Simulation summary

Crystal; Space group; Functional; Result
tetragonal CoNi2Pt; I4/mmm; r²SCAN; heat of formation -0.07 eV per atom
cubic TcMnAl2; Fm-3m; PBE; "calculated density 6.19 g/cm3; energy above the convex hull of competing phases 70 meV/atom; cohesive energy (E_coh) 4.71 eV per atom; density of states at the Fermi level 0.52 per eV per atom"